Simulation summary

DFT-PBEsol run on Sr3Hg2P4 [C2/m] finished: bulk modulus = 55 GPa
GAM run on BaSnCl4 [P4/mmm] (remark: without LO-TO splitting) finished: maximum zone-center phonon frequency (no LO-TO splitting) = 193 cm^-1